Calculated properties

r2SCAN meta-GGA predicts that AsPO5 (space group P212121) has a formation energy of -1.74 eV/atom.

HSE06 hybrid DFT predicts that marcasite-type osmium diphosphide (space group Pnnm) has a formation energy of -0.69 eV/atom. Measurements on it find a formation enthalpy of -31.5 kcal/mol (298 K).

r2SCAN meta-GGA gives FeVZr (space group Amm2) a formation energy of -0.10 eV/atom.

r2SCAN meta-GGA gives MoTi5N6 (space group C2/m) a formation energy of -1.68 eV/atom.

r2SCAN meta-GGA predicts that Zn2CdMgSe4 (space group I-42m) has a formation energy of -0.97 eV/atom.

HSE06 hybrid DFT gives PtSe (space group P4_2/mmc) a formation energy of -0.50 eV/atom.

r2SCAN meta-GGA gives K3Li3P2 (space group P3m1) a formation energy of -0.49 eV/atom.

r2SCAN+rVV10 gives C4H2O2SCl2 (space group C2/c) a formation energy of -0.20 eV/atom.